Calculated properties

HSE06 gives the (100) face of gadolinium iron boride GdFe₂B₂ (I4/mmm, tetragonal) (7.2 Å slab) an electron work function of 4.16 eV.

PBEsol predicts that the (101̄1) face of La-Y-Al compound LaY₄Al₂ (R3̄m, rhombohedral) (9.0 Å slab) has a theoretical bandgap of 0.00 eV.

PBEsol+DMFT gives Fe-site Ge (Ge_Fe) in L21 AlCo₂Fe (1 out of 8) a maximum dynamically screened moment of a d shell in the paramagnetic state of 2.575 Bohr magnetons and an instantaneous d-shell moment (maximum over sites) of 2.781 Bohr magnetons.

SevenNet-0 (machine-learned potential) predicts that the (001) surface of FePt3Ga (C2/c) (6.6 Å film) has a specific surface energy of 1.34 J m-2.

r²SCAN predicts that InAlTe2 (R3m) has an enthalpy of formation of -0.36 eV atom⁻¹.

WC gives Zn-site Ga (Ga_Zn) in zinc aluminum telluride ZnAl₂Te₄ (P4̄2m, tetragonal) (1 out of 4) (remark: doubtful) a cell spin magnetic moment of 0.006 Bohr magnetons and a largest atomic spin magnetic moment of 0.001 Bohr magnetons.

r²SCAN gives P-site S (S_P) (site 1 of 3) in As₂Ga₆NP₃ (P1, triclinic) (1 out of 6) a lattice parameter a of 3.834 Å, a lattice constant b of 6.577 Å, a cell length c of 10.09 Å, a ⟨d⟩ from the doped site to its 4 NNs of 2.477 Å and a relative variation of the volume per atom of 1.095 %.

PBEsol predicts that the (100) face of barium cadmium antimonide Ba₂CdSb₂ (Cmc2₁, orthorhombic) (9.7 Å slab) has an IP of 3.62 eV.

MGGAC gives Mn-site Mo (Mo_Mn) in Heusler Co₂GaMn (1 out of 8) a DOS within ~0.4 eV of EF of 0.705 states/eV per atom, a spin polarisation near the Fermi level of 1.68 %, a cell spin magnetic moment of 33.76 Bohr magnetons and a largest atomic spin magnetic moment of 3.291 Bohr magnetons.

HSE12s gives a thin (110)-oriented layer of Sc-Pt-Ga-Al compound ScPtGaAl (~12 Å thick, indexed on the ordered crystal's axes) a theoretical bandgap of 0.00 eV.

PBEsol predicts that the hafnium zirconium carbide Hf₂ZrC₃ (P3̄m1, trigonal) has a DOS within ~0.4 eV of EF of 0.151 states/eV per atom.

HSE06 gives Cu substituting for Ni (next to 3 Sb) in La2Ni2SbP (P-6m2) (1 in 8) a DOS within ~0.4 eV of EF of 0.443 states/eV per atom.

TPSS predicts that pyrochlore Pb2Ta2O7 (Fd-3m) (remark: doubtful: it includes the strain energy of another functional's geometry) has an enthalpy of formation of -2.27 eV atom⁻¹.

r²SCAN predicts that the (100) face of Ca-Cu-Zn compound CaCu₂Zn₂ (I4/mmm, tetragonal) (6.2 Å slab) has a specific surface energy of 1.01 J m-2.

PBEsol gives Al-site Pd (Pd_Al) in V-Al compound V₃Al (Pm3̄n, cubic) (1 out of 8) a lattice parameter a of 4.748 Å, a ⟨d⟩ from the doped site to its 12 NNs of 2.671 Å and a relative variation of the volume per atom of -0.267 %.

HSE06 predicts that ordered Ge₀.₄Si₀.₆(001) surface (C2/c, monoclinic) (d_slab = 6.2 Å, hydrogen termination) has a theoretical smallest valence-to-conduction band gap at the same k-point of 3.282 eV.